Calculated properties

When Bi2ZrSnS6 in P21/m is calculated with r²SCAN+rVV10, the volume is 23.7 Å³/atom.
We ran r²SCAN+rVV10 on ZrMn3S5 in Pmmm and found that its volume is 19.8 Å³/atom.
When tetragonal Heusler GaMnPt2 is calculated with DFT (r2SCAN), the volume is 14.6 Å³/atom.
We ran r²SCAN+U on Sc2FeCuO5 in P6_3/mmc and found that its elastic shear modulus is 55 GPa and its elastic modulus (E) is 150 GPa.
We ran DFT (r2SCAN) on NaTiVO5 in P21/c (no spin) and found that its volume is 13.0 Å³/atom.
When BiSb2Se5 in Pnnm is calculated with PET-MAD, harmonic, on a structure that the potential relaxed and DFT didn't, the MLIP-predicted lowest ω_opt(Γ) (< 0 if imaginary) is 5 cm⁻¹, the ω_max(Γ) (MLIP, no LO-TO splitting) is 231 cm⁻¹, the minimum phonon frequency over cell-doubling q-points with a machine-learned interatomic potential (negative values denote imaginary frequencies) is 3 cm⁻¹, the wavenumber of the largest imaginary mode from a machine-learned force field (written as negative, 0 if absent) is 0 cm⁻¹, the highest phonon frequency from a machine-learned interatomic potential is 231 cm⁻¹ and the average phonon frequency from a machine-learning interatomic potential is 110 cm⁻¹.
We ran r²SCAN+rVV10 on Ge3S5 in Cmcm and found that its magnetic moment is 0.00 μ_B/atom.
When MoO in Pm-3m is calculated with DFT (r2SCAN), the incompressibility is 271 GPa.
When a (001)-oriented HfCrF6 surface in I4/mmm is calculated with DFT (r2SCAN), the surface energy is 0.18 J m⁻².
We ran DFT (r2SCAN) on AlVO4 in P2/c and found that its density ρ is 4.32 g cm⁻³, its energy above the convex hull of competing phases is 63 meV/atom and its cohesive energy (E_coh) is 6.07 eV per atom.
When Ni3Cr3V in I4mm is calculated with DFT (r2SCAN), the maximum atomic magnetic moment μ_max is 2.69 μB, the μ_0M_s is 0.05 T, the modulus of the electron spin polarization P(EF) is 11 % and the min(E_non-FM) − EFM is -253 meV per magnetic atom.
We ran DFT (r2SCAN) on Mn3CrNb12 in Fm-3 and found that its formation energy from the elements is 0.01 eV per atom.